DFT results

HSE03 gives AgCrP2S6 (silver chromium thiophosphate) in P2/c, no. 13 (remark: not the ground state) a total magnetic moment per atom of 0.3 μB per atom. DFT-PBEsol gives a film, in (101) orientation, of ZrCo2Ni4 intermetallic (about 11 Å thick (on the ordered crystal's own axes), with Pt for the outermost Ni) a total magnetic moment per atom of 0.5 μB per atom.